Calculated properties

amorphous In-Ga oxide (In:Ga = 3:1), metal with a share of the trapped electrons at interstitial H (charge -1; with two electrons trapped on metals)
functional: r2SCAN ΔSCF
remark: not checked against measurements; a learned potential made the glass; most sites may ionize in a larger cell; some sites aren't minima in HSE06; most sites include a lasting rearrangement of the glass; most sites are probably less stable than at charge +1
scatter (1σ) of the core-level In 3d binding-energy shift (over 48 sites where that is In): 0.24 eV

substrate-free Hf0.5Zr0.5O2 film with a thickness of 8 cation layers, cut parallel to the (101) plane of the polar Pca21 crystal, spontaneous polarization along c, Hf and Zr on alternating atomic planes, substitutional NH on O sites at 3 per 37 Å² of each surface
functional: r2SCAN+rVV10
remark: not checked against measurements; it may have no barrier to the lower form; sensitive to the arrangement of H; only metastable; the k-mesh can miss a band edge
ionisation energy (polarization's positive face): 3.69 eV
calculated band gap (counting any surface states): 2.5 eV

SiH2Cl2 adsorbed on Ni-terminated δ-Ni2Si(100) (axes b < a < c) precovered with 22.9 Ni per nm², 1.05 nm² cell
functional: RPBE//rev-vdW-DF2
remark: the same calculation in rev-vdW-DF2 missed its lab check on clean surfaces; an adsorbed state may be short-lived; it may split as it lands
adsorption energy (negative if bound): -0.03 eV

a-Ga-Zn-O (cation ratio Ga:Zn = 1:1), Zn atom (with a share of the trapped electrons; neighbours O at 1.91 and 1.99 Å; nearest metal Ga at 2.35 Å; 4.66 Å from the defect) at interstitial H (charge -1; as a hydroxyl; nearest metals Ga at 2.5 Å, Zn at 2.6 Å, Zn at 2.7 Å, Ga at 2.7 Å and Ga at 3.6 Å)
functional: LAK ΔSCF on r2SCAN geometries
remark: not checked against measurements; a learned potential made the glass; metals trap two of the electrons; includes a lasting rearrangement of the glass; without the cell's charged background, about 0.2 eV higher per unit of positive charge
core-level Zn 2p binding-energy shift (relative to its element's mean in the defect-free film): 0.10 eV

Pd(111) slab, initially bare, with O surface coverage of 22.9 atoms per square nanometre, removal of one surface atom as PdO(g), cell area 0.79 nm²
functional: r2SCAN+rVV10
remark: not checked against measurements; a rebuilt layer, which a real surface needn't reach; an upper bound; its electronic state is in doubt; r2SCAN+rVV10's magnetism here may be an artefact
removal energy (at the easiest site found, with any ligands taken from the surface): 5.84 eV

Si(100)-(2×1), with one H on each dimer atom, band of the bend of CH bonded to two C and Hf (mixed with the C-C stretch of CH bonded to two C and Hf; the highest in wavenumber of 6 such; one mode per cell) at the reacting site after the step Si-H* + Hf(MeCp)2Me(OMe) → Si-Hf(MeCp)2(OMe)* + CH4, 1.2 nm² cell
functional: GGA-PBEsol
remark: not checked against measurements; the product may have lower forms
infrared intensity (per cell, field normal to the surface): 0.1 km/mol

wurtzite GaN, arsenic on the nitrogen site next to fluorine on the nitrogen site (AsN–FN), charge +1, spin 1/2, about C1 symmetry, nucleus: As with 4 Ga at 2.27 to 2.31 Å, part of the defect, 2.28 Å from the atom with the most spin
functional: HSE06
remark: this charge is never the stable one; the isotropic part lacks core polarization; in a test radical the isotropic part was over 25% off the all-electron value
isotropic ⁷⁵As hyperfine coupling a: 30.1 MHz
axial ⁷⁵As hyperfine coupling b (A∥ = a + 2b): 10.2 MHz

α-cristobalite SiO2(101) with 4.9 single silanols per nm², band of the bend of OH bonded to Al (mixed with the symmetric Al-O stretch of OH bonded to Al; skeletal bend at Al bonded to four O; the higher in wavenumber of 2 such; one mode per cell) at the reacting site before the step Al-O-H* + HfCl4 → Al-O-HfCl3* + HCl (earlier: AlMe3 monomer binds at O-H and loses Me as CH4, then H2O replaces the grafted group's Me with OH, releasing CH4 (twice)), 1.6 nm² cell
functional: rev-vdW-DF2
remark: not checked against measurements; less sure, as it couples to atoms that were held
infrared intensity (per cell, field normal to the surface): 1.6 km/mol

gaseous SnH(NH2), name: amidohydridotin
functional: binary-encounter-Bethe (BEB) theory on Hartree-Fock orbitals with an ωB97M-V threshold
remark: this method missed its lab check
peak total electron-impact ionization cross section: 7.46 Å²

Hf0.5Zr0.5O2/SiO2/Si(001), Zr atom (bonded to 6 O at 1.96 to 2.35 Å; 2.0 Å from the defect's centre; 0.3 Å into the amorphous SiO2 from the SiO2/Hf0.5Zr0.5O2 interface nearest the channel's lower face) at an O vacancy (charge 0; 0.1 Å into the amorphous SiO2 from the SiO2/Hf0.5Zr0.5O2 interface nearest the channel's lower face) in a stack
functional: HSE06 ΔSCF
remark: atoms' shifts narrowly missed their lab check; one small model of the interface; a final state kept from drawing electrons into an empty level; includes this model's interface dipole
core-level Zr 3d binding-energy shift (relative to the mean line inside the amorphous Hf0.5Zr0.5O2 without the defect): -1.11 eV

surface reaction CoH(PF3)4(a) → Co(PF3)4(a) + H(a) on the Si termination of CoSi2(111) in the presence of 6.1 preadsorbed Si atoms per nm², A = 1.49 nm²
functional: r2SCAN+rVV10//rev-vdW-DF2
remark: the same calculation in rev-vdW-DF2 missed its lab check on clean surfaces' barriers; the barrier may be too low, as DFT didn't follow the whole path
activation barrier from the adsorbed reactant: 0.54 eV
energy of the transition state relative to the gas-phase reactant: -0.21 eV

first-order saddle point for N diffusion into the stepped Mo(321) surface, the weakest-bound atom of a 10.8 N atoms/nm² adlayer (6 per cell), others kept on the surface, between its most stable site within 2.15 Å below the surface and that 2.15–4.3 Å deep
functional: rev-vdW-DF2
remark: a whole plane shifted sideways, so it may depend on the slab's size
height of N above the clean surface's top atoms: -3.19 Å
distance from N to the nearest Mo: 1.93 Å
distance from N to the nearest other N of the layer: 4.05 Å
Bader charge of N: -1.34 e

the gas-phase oxygen transfer RuCl4 + N2O → RuOCl4 + N2
functional: transition-state theory with Eckart tunneling on ωB97M-V//ωB97X-D3(BJ)
remark: this method missed its lab check on rates; a ground state's spin is unsure; spin-contaminated; a far lower saddle may exist
log10 of the reaction probability per collision (100 °C, high-pressure limit): -28.4
log10 of the reaction probability per collision (200 °C, high-pressure limit): -23.1
log10 of the reaction probability per collision (300 °C, high-pressure limit): -19.7
log10 of the reaction probability per collision (400 °C, high-pressure limit): -17.2

interstitial O in amorphous Ga-Zn-O with an Ga/Zn atomic ratio of 5/1, where the defect of charge 0 is a peroxide species, first O coordinated to Ga at 1.98 Å and Zn at 2.02 Å, second to Ga at 1.89 Å and Zn at 2.06 Å, E_F at the bottom of the conduction band, with respect to 1/2 O2
functional: HSE06
remark: a learned potential made the glass; not checked against measurements, and a related check on crystals missed; one site in one model
formation energy (charge -2): -2.24 eV

CdTe in F-43m, interstitial silver at the 30° Shockley partial with an tellurium core, Burgers vector 1/6⟨112⟩, line direction ⟨110⟩, glide plane (111), lowest-energy core found, one defect per 18.5 Å of line
functional: dielectric-dependent r2SCAN hybrid on r2SCAN geometries
remark: the same calculation in r2SCAN missed its lab check in Si; includes the potential of a charged line, which depends on the cell
binding energy to the dislocation (positive if they attract, charge +1): 1.19 eV

amorphous Si3N4 with F and NH surface densities of 4.3 and 4.3 nm⁻², respectively, etch step (*N)3SiF + FNO(g) → (*N)2SiF2 + *N(NO) (FNO breaking the Si-N back bond), site: Si, initial bonds: F 1.58 Å, N 1.73 Å, N 1.77 Å, N 1.80 Å, bond broken: 1.77 Å, cell area: 1.16 nm²
functional: r2SCAN+rVV10
remark: its edge-sharing tetrahedra may be unusually reactive; one patch of a glass that a learned potential made; one site of one small amorphous model; the surface is metastable, as it has a lower form
zero-point correction to the reaction energy (from the separated reactants to the product): 0.09 eV